First-principles data

bixbyite In2O3 (Ia-3, cubic), substitutional Ir impurity at the In site (Ir(In)), substitutional site 8a, coordination number 6 with O ligands, mean bond length at the site 2.18 Å; HSE06 (remark: a lower state may be missing; spin-orbit coupling matters here, and is left out; less sure for a partly filled d or f shell; the host's gap may be too narrow); transition level above valence band (+3/+2) 0.30 eV; transition level below conduction band (+3/+2) 2.30 eV; transition level above valence band (+2/+1) 1.13 eV; transition level below conduction band (+2/+1) 1.48 eV; transition level above valence band (+1/0) 2.13 eV; transition level below conduction band (+1/0) 0.47 eV
P substituting for S in free-standing monolayer 1T-ZrS2; dielectric-dependent range-separated hybrid r2SCAN (remark: one charge is never the lowest in HSE06 (negative U); such values missed their lab check); transition level above valence band (+1/0) 1.30 eV; transition level below conduction band (+1/0) 1.55 eV; transition level relative to the vacuum level (+1/0) -6.20 eV; transition level above valence band (0/-1) 1.13 eV; transition level below conduction band (0/-1) 1.73 eV; transition level relative to the vacuum level (0/-1) -6.38 eV
cuprite (Cu2O), substitutional H impurity at the O site (H(O)); r2SCAN with HSE06 band edges (remark: spin-orbit coupling matters here, and is left out; the carriers probably lie mostly on the host's atoms; this method missed its lab check); transition level above valence band (+1/0) 1.14 eV; transition level below conduction band (+1/0) 0.90 eV; transition level above valence band (0/-1) 1.65 eV; transition level below conduction band (0/-1) 0.38 eV
w-AlN, substitutional vanadium impurity at the Al site; HSE06 (remark: less sure for a partly filled d or f shell; the host's gap may be too narrow; this method missed its lab check); transition level above valence band (+2/+1) 1.32 eV; transition level below conduction band (+2/+1) 4.27 eV; transition level above valence band (+1/0) 2.32 eV; transition level below conduction band (+1/0) 3.28 eV; transition level above valence band (0/-1) 4.65 eV; transition level below conduction band (0/-1) 0.95 eV
ferroelectric orthorhombic ZrO2, Co interstitial (Co(i)); HSE06 (remark: a lower state may be missing; less sure for a partly filled d or f shell; a charge may not be stable; the carriers may be the host's own; the host's gap may be too narrow; this method missed its lab check); transition level above valence band (+4/+3) 0.26 eV; transition level below conduction band (+4/+3) 5.26 eV
m-HfO2, substitutional S impurity at the O site (S(O)), O site in a shell of 3 Hf, mean radius 2.08 Å, charge states +1 and 0 with net moments of 1 μB and 0 μB respectively; HISS (remark: it has rearranged away from the named sites; one charge is never the lowest (negative U); this method missed its lab check); transition level above valence band (+1/0) 2.01 eV; transition level below conduction band (+1/0) 4.56 eV
β-Si3N4 (P63/m, hexagonal), substitutional O impurity at the N site (O(N)), at the N site with 3 Si neighbors (average distance 1.74 Å), spin moment 1 μB in the -2 charge state and 0 μB in the -3 charge state, with the -2 charge state in a metastable structure; HSE06 (remark: it has rearranged away from the named sites; one charge is never the lowest (negative U)); transition level above valence band (-2/-3) 3.61 eV; transition level below conduction band (-2/-3) 2.15 eV
extra La atom in OSG (SiCOH) in which one quarter of the bridges are CH2, energetically preferred site of each cell, arithmetic mean over cells; r2SCAN+rVV10 on r2SCAN geometries (remark: not checked against measurements; the glass is a bond-switching model); transition level above valence band (+3/+2) 1.51 eV; transition level above valence band (+2/+1) 1.66 eV; transition level above valence band (+1/0) 4.23 eV
rutile SnO2 (P42/mnm, tetragonal), Pd interstitial (Pd(i)); G₀W₀@r2SCAN + r2SCAN relaxation energies (remark: a lower state may be missing; less sure for a partly filled d or f shell; an unsure finite-size correction; the host's gap may be too narrow; not converged with the cell's size; not checked against measurements); transition level above valence band (+4/+3) 0.64 eV; transition level above valence band (+3/+2) 1.43 eV
h-BN (P63/mmc, hexagonal), W interstitial (W(i)); DD-RSH-CAM (remark: a lower state may be missing; spin-orbit coupling matters here, and is left out; less sure for a partly filled d or f shell; this method missed its lab check); transition level above valence band (+3/+2) 0.74 eV; transition level below conduction band (+3/+2) 5.99 eV; transition level above valence band (+2/+1) 1.94 eV; transition level below conduction band (+2/+1) 4.79 eV; transition level above valence band (+1/0) 3.54 eV; transition level below conduction band (+1/0) 3.19 eV
S-site Re in free-standing 2H-MoS2 single layer; HSE06 (remark: such values missed their lab check); transition level above valence band (0/-1) 2.45 eV; transition level below conduction band (0/-1) -0.22 eV; transition level relative to the vacuum level (0/-1) -3.93 eV
4H-SiC (P63mc, hexagonal), O–N complex (O(i)–N(i)), charge-state-specific ground-state geometry; r2SCAN (remark: not checked against measurements); transition level above valence band (+1/-1) 1.18 eV; pressure coefficient of the transition level's height above the valence band (+1/-1) -2 meV/GPa; pressure coefficient of the transition level's depth below the conduction band (+1/-1) 4 meV/GPa
Fe_W + H adatom pair in a suspended 2H-WSe2 monolayer; HSE06 (remark: the same atoms are lower as another defect; such values missed their lab check); transition level above valence band (-1/-2) 2.19 eV; transition level below conduction band (-1/-2) -0.11 eV; transition level relative to the vacuum level (-1/-2) -3.29 eV
O-site N dopant in amorphous InGaZnO (In/Ga/Zn = 3/2/1), original local environment of the O site: 1 Ga at 1.89 Å, 1 Zn at 1.94 Å, 2 In at 2.18 and 2.49 Å; r2SCAN (remark: a learned potential made the glass; not checked against measurements, and a related check on crystals missed; one site in one model); transition level above valence band (+1/-1) 0.68 eV
ordered In0.75Al0.25As (P-43m, cubic), F interstitial (F(i)), alloy with ordered site occupancies; r2SCAN+rVV10 with HSE06 band edges (remark: a lower state may be missing; spin-orbit coupling matters here, and is left out; a charge may not be stable); transition level above valence band (+1/-1) 0.08 eV; transition level below conduction band (+1/-1) 0.96 eV
ZnGaInO4 (P2/m, monoclinic), substitutional Rh impurity at the Ga site (Rh(Ga)), no cation disorder, net spin moment per supercell 0 μB in charge state +2 and 1 μB in charge state +1; HISS (remark: this method missed its lab check); transition level above valence band (+2/+1) 0.85 eV; transition level below conduction band (+2/+1) 3.19 eV
Si2ON2 (Cmc21), interstitial Al; HSE06 (remark: a lower state may be missing; the guest may have taken a host atom's site; the host's gap may be too narrow; this method missed its lab check); transition level above valence band (+1/0) 4.01 eV; transition level below conduction band (+1/0) 2.58 eV; transition level above valence band (0/-1) 4.48 eV; transition level below conduction band (0/-1) 2.11 eV; transition level above valence band (-1/-2) 5.31 eV; transition level below conduction band (-1/-2) 1.29 eV
corundum-type Ga2O3, substitutional Ag impurity at the Ga site (Ag(Ga)); G₀W₀@r2SCAN + r2SCAN relaxation energies (remark: less sure for a partly filled d or f shell; the host's gap may be too narrow; not converged with the cell's size; not checked against measurements); transition level above valence band (+2/+1) 1.14 eV; transition level above valence band (-1/-2) 3.34 eV
wurtzite CdS (P63mc, hexagonal), substitutional Sn impurity at the S site (Sn(S)); DD-RSH-CAM (remark: a charge may not be stable); transition level above valence band (+2/+1) 1.61 eV; transition level below conduction band (+2/+1) 1.20 eV; transition level above valence band (+1/0) 1.82 eV; transition level below conduction band (+1/0) 0.99 eV
alpha-quartz SiO2 (P3221, trigonal), substitutional Pt impurity at the Si site (Pt(Si)); r2SCAN with HSE06 band edges (remark: spin-orbit coupling matters here, and is left out; less sure for a partly filled d or f shell; a charge may not be stable; an unsure finite-size correction; the carriers may be the host's own; the host's gap may be too narrow); transition level above valence band (+2/+1) 0.15 eV; transition level below conduction band (+2/+1) 7.65 eV
amorphous indium gallium zinc oxide (In:Ga:Zn = 1:3:2 in atomic ratio) with interstitial oxygen, site with a peroxide configuration at q = 0, O–Ga = 1.87 Å and O–Zn = 2.05 Å on one O, O–Zn = 2.07 Å and O–In = 2.14 Å on the other; HSE06 (remark: a learned potential made the glass; not checked against measurements, and a related check on crystals missed; one site in one model); transition level above valence band (0/-2) 1.75 eV
zinc-blende InP, substitutional Na impurity at the In site (Na(In)); HSE06; transition level above valence band (-1/-2) 0.54 eV; transition level below conduction band (-1/-2) 0.88 eV
rhombohedral perovskite AlLaO3, H interstitial (H(i)), charge-state-specific ground-state geometry; r2SCAN (remark: not checked against measurements); transition level above valence band (+1/-1) 3.43 eV
free-standing 2H-phase MoSe2 monolayer with one Se atom replaced by OH; dielectric-dependent range-separated hybrid r2SCAN (remark: depends on the cell's size; such values missed their lab check); transition level above valence band (0/-1) 2.28 eV; transition level below conduction band (0/-1) 0.16 eV; transition level relative to the vacuum level (0/-1) -3.71 eV
β-MoSi2 (P6222), interstitial Ag; HSE06 (remark: an unsure finite-size correction; a charge may not be stable; a lower state may be missing; less sure for a partly filled d or f shell; this method missed its lab check); transition level above valence band (+1/-1) 0.47 eV; transition level below conduction band (+1/-1) 0.07 eV
Se substituting for Zr in free-standing monolayer 1T-ZrSe2; HSE06 (remark: the carrier is lower when delocalised; one charge is never the lowest in HSE06 (negative U); such values missed their lab check); transition level above valence band (0/-1) 1.44 eV; transition level below conduction band (0/-1) -0.24 eV; transition level relative to the vacuum level (0/-1) -4.74 eV; transition level above valence band (-1/-2) 1.13 eV; transition level below conduction band (-1/-2) 0.08 eV; transition level relative to the vacuum level (-1/-2) -5.05 eV
ordered Sc0.125Al0.875N (Cm, monoclinic), W interstitial (W(i)), alloy with ordered site occupancies; DD-RSH-CAM (remark: a lower state may be missing; spin-orbit coupling matters here, and is left out; less sure for a partly filled d or f shell; this method missed its lab check); transition level above valence band (+5/+4) 1.34 eV; transition level below conduction band (+5/+4) 4.68 eV; transition level above valence band (+4/+3) 1.87 eV; transition level below conduction band (+4/+3) 4.14 eV; transition level above valence band (+3/+2) 2.86 eV; transition level below conduction band (+3/+2) 3.15 eV
wurtzite CdSe (P63mc), N on Se's site; DD-RSH-CAM (remark: spin-orbit coupling matters here, and is left out; a lower state may be missing; this method missed its lab check); transition level above valence band (0/-1) 0.86 eV; transition level below conduction band (0/-1) 1.24 eV
fluorite CaF2, substitutional Li impurity at the Ca site (Li(Ca)); G₀W₀@r2SCAN + r2SCAN relaxation energies (remark: the carriers may be the host's own; a charge may not be stable; the host's gap may be too narrow; the carriers probably lie mostly on the host's atoms; a doubtful quasiparticle; not converged with the cell's size; not checked against measurements); transition level above valence band (+1/0) 1.01 eV
Al3YN4 (Cm, monoclinic), substitutional Cr impurity at the Al site (Cr(Al)), ordered alloy, Wyckoff position 2a, coordinated by 4 N at an average distance of 1.95 Å; G₀W₀@r2SCAN + r2SCAN relaxation energies (remark: less sure for a partly filled d or f shell; an unsure finite-size correction; the host's gap may be too narrow; not converged with the cell's size; not checked against measurements); transition level above valence band (+3/+2) 0.45 eV
wurtzite GaN (P63mc, hexagonal), vacancy–B complex (V(Ga)–B(Ga)), net magnetization 2 μB (q = -1), 1 μB (q = -2); HISS (remark: this method missed its lab check); transition level above valence band (-1/-2) 2.28 eV; transition level below conduction band (-1/-2) 1.78 eV
N-doped amorphous In-Zn-O (one N_O, In:Zn = 1:1), O site, original bond lengths 1.96 Å (Zn), 2.02 Å (In), 2.14 Å (In); HSE06 (remark: a learned potential made the glass; not checked against measurements, and a related check on crystals missed; one site in one model); transition level above valence band (+1/-1) 1.79 eV